{"compound": "low-density a-InGaZnO4 (ρ = 4.75 g/cm³)", "system": "O atom (bonded to 1 In, 1 Ga and 1 Zn at 1.86 to 2.05 Å), quenched, defect-free, sample ID 2", "method": "r2SCAN with semicore states", "remark": "such values missed their lab check; a learned potential made the glass", "¹⁷O quadrupolar coupling constant C_Q [MHz]": 4.64}